Computed values

Ta3N5 glass, one triplet O2 molecule, min.-energy site, 1 cell, d(center–nearest atom) = 2.32 Å in pristine glass, min. contact d(O···Ta) = 2.23 Å | r2SCAN on r2SCAN+rVV10 geometries (remark: not checked against measurements; a learned potential made the glass; bonds of the glass change; the search can miss sites where the gas takes an electron or reacts; for the intact gas, which may also react with the glass; the gas is partly an ion, which semilocal DFT favours; some of the gas's spin passes to the glass) | incorporation energy relative to the isolated gas species (negative if bound): 0.36 eV
Ti3SiC2 (titanium silicon carbide) in P63/mmc, No. 194, Cd_Ti center, most stable of the symmetry-inequivalent sites | PBEsol on r2SCAN geometries (remark: not checked against measurements) | dissolution energy of Cd with elemental bulk Cd and Ti as reference states: 4.66 eV
Ru2Al3 in I4/mmm, Ca on Ru's site | PBEsol on r2SCAN geometries (remark: not checked against measurements) | dissolution energy of Ca with elemental bulk Ca and Ru as reference states: 3.31 eV
Ti5Si3 (pentatitanium trisilicide) in P63/mcm, No. 193, Nb_Si center | RPBE on r2SCAN geometries (remark: not checked against measurements) | dissolution energy of Nb with elemental bulk Nb and Si as reference states: 3.38 eV
an extra Ti atom in amorphous AlN, charge +1, Fermi level at mid-gap, mean over cells' lowest sites | r2SCAN+rVV10 on r2SCAN geometries (remark: not checked against measurements; a learned potential made the glass; an electronic state is unsure) | incorporation energy with respect to bulk Ti: 0.12 eV | solution energy relative to a free Ti atom: -4.76 eV
an extra Li atom in amorphous Ni60Nb40, relaxed from the largest voids, mean over sites | PBEsol on r2SCAN geometries (remark: not checked against measurements; a learned potential made the glass) | incorporation energy with respect to bulk Li: 0.97 eV
W2C (ditungsten carbide) in P-31m, No. 162, Mn_W center | r²SCAN (remark: not checked against measurements) | dissolution energy of Mn with elemental bulk Mn and W as reference states: -0.22 eV
N6Ta5 in P63/mcm, No. 193, In_i center | optB86b-vdW on r2SCAN geometries (remark: not checked against measurements; it pushes an atom of Ta off its site) | heat of solution of In from bulk indium: 4.76 eV
ZrSi2 (zirconium disilicide) in Cmcm, No. 63, Rh_Zr center | RPBE on r2SCAN geometries (remark: not checked against measurements) | dissolution energy of Rh with elemental bulk Rh and Zr as reference states: 1.93 eV
Ti2CN in I41/amd, Mg on Ti's site, an ordered alloy | PBEsol on r2SCAN geometries (remark: not checked against measurements) | dissolution energy of Mg with elemental bulk Mg and Ti as reference states: 2.84 eV
TiSi (titanium monosilicide) in Pnma, No. 62, Sb_Ti center, Δμi ≤ 0 and vacancy E_f ≥ 0 as the only bounds on the rich limits, no limits from other compounds | RPBE on r2SCAN geometries (remark: not checked against measurements) | heat of solution of bulk antimony at the Ti-rich limit: 4.78 eV | heat of solution of bulk antimony at the Si-rich limit: 3.30 eV
WN (tungsten mononitride) in Pm-3m, No. 221, Sb_i center | optB86b-vdW on r2SCAN geometries (remark: not checked against measurements; it pushes an atom of W off its site) | heat of solution of Sb from bulk antimony: 5.35 eV
NbC (niobium carbide) in Fm-3m, No. 225, Zn_i center | RPBE on r2SCAN geometries (remark: not checked against measurements; the ideal crystal is unstable in this method) | heat of solution of Zn from bulk zinc: 7.09 eV
V2AlC (vanadium aluminum carbide) in P63/mmc, No. 194, Bi_C center | r²SCAN (remark: not checked against measurements) | solution energy of Bi relative to bulk Bi and diamond: 10.70 eV
Ni2Si (dinickel silicide) in Pnma, No. 62, Sc_Si center, Δμi ≤ 0 and vacancy E_f ≥ 0 as the only bounds on the rich limits, no limits from other compounds | PBEsol on r2SCAN geometries (remark: not checked against measurements) | heat of solution of bulk scandium at the Ni-rich limit: -1.07 eV | heat of solution of bulk scandium at the Si-rich limit: 0.80 eV
lanthanum interstitial in amorphous HfSiO4, net charge +1, Fermi energy at midgap, cell average over ground-state sites | DD-PBE0 on r2SCAN geometries (remark: not checked against measurements; a learned potential made the glass) | solution energy relative to a free La atom: -7.22 eV